Ga3BNSb3 in Amm2, No. 38 by optB86b-vdW -> density of states within about 0.2 eV of the Fermi level 0.205 states/eV per atom
TiSnSe4 in C2/m, No. 12 by r²SCAN+D3(BJ) -> formation energy -0.80 eV/atom
PoAlGaS4 in I-4 by rVV10+SOC -> calculated band gap 1.56 eV
TiRh2Sn in I4/mmm, No. 139 by HISS -> calculated band gap 0.00 eV
YCr2SiP in I4mm, No. 107 by MACE-MPA-0 (machine-learned potential) (remark: not the ground state) -> lowest optical phonon at the zone centre (negative if imaginary) 55.12 cm⁻¹
LaTiPt2Ga in I-4m2 by MS-PBEl -> formation energy -1.01 eV/atom
CuZnSn2O6 in R3, No. 146 by DFT (r2SCAN) (remark: doubtful: the cell's symmetry or starting geometry may have kept it from a lower structure) -> density of states within about 0.2 eV of the Fermi level 0.423 states/eV per atom, spin polarisation near the Fermi level -100 %
MoAu3 in R-3m, No. 166, in the unit cell of MoPd3 by DFT-LDA -> density of states within about 0.2 eV of the Fermi level 0.606 states/eV per atom, mean Fermi velocity 5.634 10⁵ m/s
Hg8S6SeTe in R3m, No. 160 by Stillinger-Weber (force field) -> volume 26.4 Å³/atom
chalcopyrite copper gallium selenide, [100] axis strained by +1.6%, remaining dimensions unchanged by DFT (r2SCAN) -> energy relative to the unstrained cell 1.646 meV/atom, uniaxial stress, positive in tension 1.501 GPa
NaPbCl3 in Pm, No. 6 by DFT (r2SCAN) -> density 3.285 g/cm³, mean distance to the nearest neighbour 2.753 Å, lattice constant a 5.621 Å, lattice constant b 4.370 Å, lattice constant c 7.352 Å, β of the conventional cell 109.6 °
In2ScGaN4 in R3m by PET-OMAD-S+D3(BJ) (machine-learned potential) -> volume 11.2 Å³/atom